Calculated properties

formula & system & theory & remark & result \\
\hline
amorphous InGaZnO$_4$ with a low mass density of 4.75 g cm⁻³ & O atom (neighbours Ga at 1.85 Å (which has 4 O), In at 2.13 Å (5 O), In at 2.14 Å (5 O)), quenched structure 1, no defects, broadening of 1 eV, energy axis shifted so the ZnO peak matches experiment & r2SCAN with a full core hole & not checked against measurements; a learned potential made the glass & maximum cross-section σ$_{max}$ of the 1st of 3 O K-edge absorption peaks 0.91 Mb; peak absorption cross section at the oxygen K edge (2nd peak out of 3) 0.97 Mb; O K-edge XANES peak cross-section (peak 3 of 3) 0.60 Mb \\
amorphous In-Ga-Zn-O (In:Ga:Zn = 2:1:1) & O atom (neighbours Ga at 2.01 Å (which has 5 O), In at 2.03 Å (4 O), In at 2.27 Å (5 O), In at 2.27 Å (5 O); 2.59 Å from the defect) at an O vacancy (charge 0; the missing O was bonded to 4 In; nearest metals In at 1.7 Å, In at 1.9 Å, In at 2.4 Å, In at 2.7 Å and In at 3.6 Å), broadened by 1 eV, energy scale aligned to the experimental peak of ZnO & LAK with a full core hole on r2SCAN geometries & not checked against measurements; a learned potential made the glass & maximum cross-section σ$_{max}$ of the 1st of 3 O K-edge absorption peaks 0.75 Mb; peak absorption cross section at the oxygen K edge (2nd peak out of 3) 0.94 Mb; O K-edge XANES peak cross-section (peak 3 of 3) 0.70 Mb \\
amorphous In-Ga-Zn-O (In:Ga:Zn = 1:3:2) & O atom (neighbours Ga at 1.88 Å (which has 4 O), Ga at 1.93 Å (5 O), Zn at 1.93 Å (4 O)), quenched structure 1, no defects, broadening of 1 eV, energy axis shifted so the ZnO peak matches experiment & r2SCAN with half a core hole & not checked against measurements; a learned potential made the glass & maximum cross-section σ$_{max}$ of the 1st of 2 O K-edge absorption peaks 1.35 Mb; peak absorption cross section at the oxygen K edge (2nd peak out of 2) 0.51 Mb \\
amorphous In-Ga-Zn-O (In:Ga:Zn = 2:1:2) & O atom (neighbours Ga at 1.79 Å (which has 4 O), Ga at 1.88 Å (3 O), Zn at 2.03 Å (6 O); 2.68 Å from the defect) at an O vacancy (charge 0; the missing O was bonded to 1 In and 2 Ga; nearest metals Ga at 1.2 Å, In at 1.9 Å, Ga at 2.1 Å, Ga at 3.3 Å and Zn at 3.4 Å), broadened by 1 eV, energy scale aligned to the experimental peak of ZnO & r2SCAN with a full core hole & not checked against measurements; a learned potential made the glass; it may ionize in a larger cell & maximum cross-section σ$_{max}$ of the 1st of 3 O K-edge absorption peaks 1.02 Mb; peak absorption cross section at the oxygen K edge (2nd peak out of 3) 0.85 Mb; O K-edge XANES peak cross-section (peak 3 of 3) 0.52 Mb \\
amorphous In-Ga-Zn-O (In:Ga:Zn = 1:1:2) & O atom (neighbours Zn at 1.83 Å (which has 4 O), Zn at 1.91 Å (4 O), Zn at 1.92 Å (4 O)), quenched structure 1, no defects, broadening of 1 eV, energy axis shifted so the ZnO peak matches experiment & LAK with a full core hole on r2SCAN geometries & not checked against measurements; a learned potential made the glass & maximum cross-section σ$_{max}$ of the 1st of 4 O K-edge absorption peaks 0.78 Mb; peak absorption cross section at the oxygen K edge (2nd peak out of 4) 0.89 Mb; O K-edge XANES peak cross-section (peak 3 of 4) 0.72 Mb; O K-edge XAS intensity at the top of peak 4 of 4 (as a cross section) 0.47 Mb \\
amorphous In-Ga-Zn-O (In:Ga:Zn = 2:2:1) & mean spectrum of 8 random O atoms, quenched structure 3, no defects, broadening of 1 eV, energy axis shifted so the ZnO peak matches experiment & r2SCAN with a full core hole & not checked against measurements; a learned potential made the glass & maximum cross-section σ$_{max}$ of the 1st of 2 O K-edge absorption peaks 0.94 Mb; peak absorption cross section at the oxygen K edge (2nd peak out of 2) 0.71 Mb \\
amorphous In-Ga-Zn-O (In:Ga:Zn = 3:1:2) & O atom (neighbours Ga at 1.88 Å (which has 3 O), Zn at 1.96 Å (4 O), In at 2.24 Å (5 O), Zn at 2.31 Å (4 O); 2.24 Å from the defect) at an O vacancy (charge 0; the missing O was bonded to 2 In, 1 Ga and 1 Zn; nearest metals Ga at 1.5 Å, In at 1.9 Å, Zn at 2.0 Å, In at 2.6 Å and Ga at 3.0 Å), broadened by 1 eV, energy scale aligned to the experimental peak of ZnO & LAK with a full core hole on r2SCAN geometries & not checked against measurements; a learned potential made the glass & maximum cross-section σ$_{max}$ of the 1st of 3 O K-edge absorption peaks 0.98 Mb; peak absorption cross section at the oxygen K edge (2nd peak out of 3) 0.97 Mb; O K-edge XANES peak cross-section (peak 3 of 3) 0.43 Mb \\
amorphous In-Ga-Zn-O (In:Ga:Zn = 1:2:1) & O atom (neighbours Ga at 1.82 Å (which has 4 O), Zn at 2.01 Å (5 O), In at 2.10 Å (6 O)), quenched structure 3, no defects, broadening of 1 eV, energy axis shifted so the ZnO peak matches experiment & LAK with a full core hole on r2SCAN geometries & not checked against measurements; a learned potential made the glass & maximum cross-section σ$_{max}$ of the 1st of 3 O K-edge absorption peaks 0.82 Mb; peak absorption cross section at the oxygen K edge (2nd peak out of 3) 0.83 Mb; O K-edge XANES peak cross-section (peak 3 of 3) 0.79 Mb \\
amorphous In-Ga-Zn-O (In:Ga:Zn = 1:3:6) & O atom (neighbours Zn at 1.91 Å (which has 3 O), Ga at 1.93 Å (4 O), Zn at 1.99 Å (4 O), Zn at 2.17 Å (4 O); 2.67 Å from the defect) at an O vacancy (charge 0; the missing O was bonded to 1 Ga and 3 Zn; nearest metals Zn at 1.5 Å, Ga at 1.5 Å, Zn at 2.0 Å, Zn at 2.3 Å and Zn at 3.4 Å), broadened by 1 eV, energy scale aligned to the experimental peak of ZnO & r2SCAN with half a core hole & not checked against measurements; a learned potential made the glass & maximum cross-section σ$_{max}$ of the 1st of 5 O K-edge absorption peaks 0.90 Mb; peak absorption cross section at the oxygen K edge (2nd peak out of 5) 0.94 Mb; O K-edge XANES peak cross-section (peak 3 of 5) 0.95 Mb; O K-edge XAS intensity at the top of peak 4 of 5 (as a cross section) 0.81 Mb; O K-edge XAS intensity at the top of peak 5 of 5 (as a cross section) 0.80 Mb \\
amorphous In-Ga oxide (In:Ga = 3:1) & mean spectrum of 8 random O atoms, defect-free, quenched sample 2, 1 eV broadening, energy scale calibrated to ZnO's measured peak & r2SCAN with a full core hole & not checked against measurements; a learned potential made the glass & maximum cross-section σ$_{max}$ of the 1st of 2 O K-edge absorption peaks 0.96 Mb; peak absorption cross section at the oxygen K edge (2nd peak out of 2) 0.74 Mb \\